Simulation summary

* orthorhombic Cs3ZnI5 in #62: r2SCAN+rVV10 C11 18.1 GPa, C12 9.4 GPa, C13 8.6 GPa, C22 26.8 GPa, C23 6.6 GPa, C33 16.8 GPa